Computed values

[DFT (LDA)] Li2InICl2 (I-42m): calculated smallest direct gap = 2.793 eV
[DFT-PBEsol] Ta4CoFe3 (P4/mmm): net magnetic moment = 0.5 μB per atom
[DFT (LDA)] rhombohedral intermetallic Fe₂Co₂Al (R-3m): volume = 11 Å³ per atom
[DFT (r2SCAN)] monoclinic intermetallic Ag₂Sn₅ (C2/m): density of states within about 0.2 eV of the Fermi level = 0.438 states/eV per atom
[r2SCAN+D3(BJ)] PtNb2S4Se2 (C2/m), -1.2% biaxial strain in the (010) plane: volume = 20 Å³ per atom
[PET-OMat-S (machine-learned potential)] tetragonal Tm₂PdPtAs₂ (thulium palladium platinum arsenide) (P-4m2): formation energy = -1.1 eV per atom
[EAM (force field)] orthorhombic intermetallic FeCoPtAu₅ (Pmm2): volume = 15 Å³ per atom
[GW (G0W0@HSE06)] tetragonal LiBSe₂ (I-42d): calculated band gap = 3.3 eV
[DFT-PBEsol] Al7AsSb6 (I-4m2): hole mass (harmonic mean over directions) = 0.186 m_e
[DFT (r2SCAN)] rhombohedral Hg₅S₃SeTe (R3m): formation energy = 0.0 eV per atom
[hybrid DFT (HSE06)] Cs3SbO4 (Imm2), on the lattice of Cs3BiO4: calculated smallest direct gap = 4.257 eV
[DFT-PBEsol] trigonal intermetallic Mn₂W₇ (P-3m1): calculated band gap = 0.0 eV
[hybrid DFT (HSE06)] L10 AuCu, uniaxially strained by +1.6% along [110], zero transverse strain: calculated band gap = 0.0 eV
[MS-B86bl] A15 V₃Si (Pm-3n): density of states within about 0.2 eV of the Fermi level = 1.496 states/eV per atom
[OFR2] tetragonal MnPt₂Sb (manganese platinum antimonide) (I4/mmm), at the lattice parameters of MnRh₂Sb: net magnetic moment = 1.0 μB per atom
[hybrid DFT (HSE06)] AlB2-type TiB2 (P6/mmm): formation energy = -1.2 eV per atom [measured: formation enthalpy -72 kcal/mol, or -1.04 eV/atom (298 K)]
[DFT (r2SCAN)] tetragonal intermetallic GdMnRuPb₂ (I-4m2): net magnetic moment = 0.8 μB per atom
[r2SCAN+rVV10] cubic Rb₂CoF₆ (rubidium cobalt fluoride) (Fm-3m), uniaxially strained by -3.6% along [001], zero transverse strain: net magnetic moment = 0.6 μB per atom
[DFT (r2SCAN)] TiMnPd6 (P4/mmm): net magnetic moment = 0.6 μB per atom
[hybrid DFT (HSE06)] monoclinic Be₂ZnCd₅S₈ (beryllium zinc cadmium sulfide) (C2), at the lattice parameters of Be₂Mg₅ZnS₈: mean distance to the nearest neighbour = 2.212 Å, mean distance from the Cd site to its 4 nearest neighbours = 2.485 Å
[AM05] triclinic CdS₂O₇ (P-1) (remark: doubtful: it includes the strain energy of another functional's geometry): formation energy = -1.2 eV per atom
[rev-vdW-DF2] rhombohedral In₂S₂Se (R-3m): calculated smallest direct gap = 0.549 eV
[r2SCAN+D3(BJ)] monoclinic H₃PO₄ (Cm), under an applied pressure of 1 GPa: mean electron effective mass = 0.49 electron masses
[r2SCAN+D3(BJ)] trigonal WNb₂S₄Se₂ (P3m1), biaxially strained by +3% in the (0001) plane: calculated band gap = 0.0 eV